DFT results

- Na2Zn2CSe [P4mm]: WC harmonic mean of the directional hole effective masses 0.763 m₀
- vacancy-ordered double perovskite cesium chlorostannate [Fm-3m, cubic], (110) plane strained biaxially by -2%: GGA-PBE (remark: doubtful) harmonic mean of the directional hole effective masses 2.100 m₀